Compound & Symmetry & Case & Functional & Remark & Result \\
\hline
RuTiSi & Pnma, No. 62 & uniaxial strain ε = -2% along [010] & AM05 & doubtful: the average over energy may be far from the value at the Fermi level itself, and can even change the other way & D(E) averaged from about 0.4 eV below to about 0.4 eV above E$_F$ 0.632 states/eV per atom \\
orthorhombic vanadium iron arsenide VFeAs2 & Pmc21, No. 26 & parallel spin alignment & DFT-PBEsol & - & D(E) averaged from about 0.4 eV below to about 0.4 eV above E$_F$ 0.865 states/eV per atom; spin polarisation near the Fermi level -14.75 %; largest local spin magnetic moment μ$_{spin}$ 1.153 Bohr magnetons \\
Ni$_4$Pt$_7$ & P-1, No. 2 & - & vdW-DF-cx & - & D(E) averaged from about 0.4 eV below to about 0.4 eV above E$_F$ 1.494 states/eV per atom; spin polarisation near the Fermi level -33.31 %; largest local spin magnetic moment μ$_{spin}$ 0.729 Bohr magnetons \\
Ga$_2$In$_2$Au$_7$ & C2/m, No. 12 & under 10 GPa pressure & DFT-PBEsol & doubtful: the cell's symmetry or starting geometry may have kept it from a lower structure & D(E) averaged from about 0.4 eV below to about 0.4 eV above E$_F$ 0.258 states/eV per atom \\
Pd$_2$Pt$_3$Co$_2$ & C2/m, No. 12 & antiferromagnetic order between adjacent (010) planes & WC & - & D(E) averaged from about 0.4 eV below to about 0.4 eV above E$_F$ 1.582 states/eV per atom; largest local spin magnetic moment μ$_{spin}$ 1.833 Bohr magnetons \\
AlCr$_3$N$_2$ & P6$_3$/mmc, No. 194 & constrained to the Ti$_3$AlN$_2$ lattice & DFT-PBEsol & - & D(E) averaged from about 0.4 eV below to about 0.4 eV above E$_F$ 0.889 states/eV per atom; spin polarisation near the Fermi level 33.88 %; Hill shear modulus 52.36 GPa; VRH-averaged elastic modulus E 119.8 GPa; elastic stiffness coefficient c$_{11}$ 118.0 GPa; elastic stiffness coefficient c$_{12}$ -7.38 GPa \\
Mn3FeCo12 & Im-3m & on the lattice of Mn3FeIr12 & DFT-PBEsol & doubtful & D(E) averaged from about 0.4 eV below to about 0.4 eV above E$_F$ 1.529 states/eV per atom; largest local spin magnetic moment μ$_{spin}$ 3.341 Bohr magnetons \\
Ba3Bi2O7 & I4/mmm & +1% biaxial strain in the (001) plane & SCAN+rVV10 & - & D(E) averaged from about 0.4 eV below to about 0.4 eV above E$_F$ 0.138 states/eV per atom \\